Calculated properties

Calculations on Li4OBrI (I4mm) with MACE-MPA-0 (machine-learned potential) yield an elastic constant C44 of 13.85 GPa, a Poisson's ratio (Hill average) of 0.204, a longitudinal speed of sound in a polycrystal of 3.559 km/s, a transverse speed of sound in a polycrystal of 2.171 km/s and an elastic Debye temperature of 272.1 K.
Calculations on NiPdZn₂ (#123) with PET-OMat-S (machine-learned potential) yield an elastic constant C44 of 86.06 GPa, a Poisson's ratio (Hill average) of 0.328, a longitudinal speed of sound in a polycrystal of 4.839 km/s, a transverse speed of sound in a polycrystal of 2.448 km/s and an elastic Debye temperature of 344.6 K.
Calculations on Rh₃Ti₂Y (#123) with DFT-PBEsol yield an elastic constant C44 of 46.09 GPa, a Drude plasma energy (mean over directions) of 3.273 eV, a Drude plasma energy (in the basal plane) of 3.702 eV, a resistivity times mean free path, ρλ (mean over directions) of 13.38 10⁻¹⁶ Ω m², a resistivity times mean free path, ρλ (in the basal plane) of 11.24 10⁻¹⁶ Ω m² and a resistivity times mean free path, ρλ (along c) of 21.65 10⁻¹⁶ Ω m².
Calculations on Ir₂CoTa (#119) with MACE-MPA-0 (machine-learned potential) yield an elastic constant C44 of 176.0 GPa, a Poisson's ratio (Hill average) of 0.278, a longitudinal speed of sound in a polycrystal of 5.083 km/s, a transverse speed of sound in a polycrystal of 2.817 km/s and an elastic Debye temperature of 384.9 K.
With PET-OMAD-S+D3(BJ) (machine-learned potential), we obtain for Be2SSe (I-42d) an elastic constant C44 of 75.53 GPa, a Poisson's ratio (Hill average) of 0.228, a longitudinal speed of sound in a polycrystal of 6.843 km/s, a transverse speed of sound in a polycrystal of 4.064 km/s and an elastic Debye temperature of 543.2 K.
With DFT-PBEsol, we obtain for Hf4AuGeC2 (P-6m2) an elastic constant C44 of 64.15 GPa, a Poisson's ratio (Hill average) of 0.297, a longitudinal speed of sound in a polycrystal of 4.564 km/s, a transverse speed of sound in a polycrystal of 2.453 km/s and an elastic Debye temperature of 325.2 K.
With PET-OMAD-S (machine-learned potential), we obtain for AlIn₂Sc (#123) an elastic constant C44 of 37.04 GPa, a Poisson's ratio (Hill average) of 0.281, a longitudinal speed of sound in a polycrystal of 4.337 km/s, a transverse speed of sound in a polycrystal of 2.393 km/s and an elastic Debye temperature of 291.2 K.
With PET-MAD-S 1.6 (machine-learned potential), we obtain for Cd₂MgSTe₂ (#156) an elastic constant C44 of 13.29 GPa, a Poisson's ratio (Hill average) of 0.338, a longitudinal speed of sound in a polycrystal of 3.600 km/s, a transverse speed of sound in a polycrystal of 1.782 km/s and an elastic Debye temperature of 189.8 K.